Simulation summary

According to WC, monoclinic Rb2LaBiSe4 (P2/m) has a calculated bandgap of 1.82 eV. At the MS1 level, VRh3 (Pm-3m) (-1.2% uniaxial strain along [001]) shows a calculated bandgap of 0.00 eV. According to DSH, spinel CdAl2O4 (Fd-3m) has a calculated bandgap of 5.98 eV. According to MS-PBEl, rhombohedral CdHg2Zn2Se5 (R3m) (+2.4% biaxial strain in the (0001) plane) (remark: doubtful: the gap is so narrow that the bands may be crossed or inverted) has a calculated bandgap of 0.08 eV. At the DD-PBE0 level, rhombohedral MgCdZn5O7 (R3m) shows a calculated bandgap of 1.87 eV. According to HSE06, MgCdZn2Te4 (P-42m) has a calculated bandgap of 2.14 eV. According to rMS-RPBEl, rhombohedral KIF6 (R-3) (remark: doubtful: this method may have relaxed the cell to another structure than the given one) has a calculated bandgap of 4.13 eV. According to HSE06, trigonal KLiCdSe2 (P3m1) (on the lattice of KLiCdS2) has a calculated bandgap of 2.43 eV.